Computed values

According to PET-MAD-S 1.6 (machine-learned potential), Ba4P2FCl (C2/m) has a Hill shear modulus of 15.25 GPa, a modulus of elasticity (Hill average) of 38.84 GPa, a Poisson's ratio (Hill) of 0.273, a polycrystalline longitudinal sound velocity of 3.410 km s⁻¹, a polycrystalline transverse sound velocity of 1.904 km s⁻¹ and a Debye temperature derived from elastic moduli of 197.1 K.
At the r²SCAN+rVV10 level, BiSbSe4 (Cmmm) (remark: doubtful: it includes the strain energy of another functional's geometry) shows a formation energy from the elements of 0.0 eV atom⁻¹.